Computed values

Ti$_4$Al (P2$_1$/m, no. 11) by r2SCAN meta-GGA -> density 4.30 g/cm³, energy above competing phases 25 meV/atom, cohesive energy 4.67 eV/atom, states at Fermi level 0.81 per eV per atom
Sc$_4$Co$_3$Ru (P4/mmm, no. 123) by r2SCAN meta-GGA -> formation energy -0.37 eV per atom
Mg$_2$Co$_5$B$_4$ (Fmmm, no. 69) by r2SCAN meta-GGA -> volume 10.2 Å³ per atom
InGa3O6 (Cm) by r2SCAN meta-GGA -> magnetic moment 0.00 μB per atom
YWN$_2$ (P$\bar{1}$, no. 2) by HSE06 hybrid DFT -> computed band gap 0.37 eV
Sb3Te2 (R-3m) by r2SCAN+rVV10 -> density 6.60 g/cm³, energy above competing phases 36 meV/atom, cohesive energy 2.73 eV/atom, states at Fermi level 0.54 per eV per atom
CaIn2P2 (P63/mmc) by HSE06 hybrid DFT -> magnetic moment 0.00 μB per atom
BaCuSiTe$_3$ (Pc, no. 7) by AMSET without the carriers' screening of phonons (r2SCAN's bands fitted to HSE06's, with spin-orbit coupling) -> share of polar phonons in the pure crystal's scattering of electrons at 600 K 94 %, ratio of the best axis's peak power factor with electrons at 600 K by AMSET to the worst axis's at that doping 13.6, peak power factor with electrons at 600 K by AMSET along the best axis 9.8 μW/(cm K²), conductivity with 10¹⁹ electrons per cm³ at 600 K by AMSET 7 S/cm, mobility with 10¹⁹ electrons per cm³ at 600 K by AMSET 4 cm²/(V s)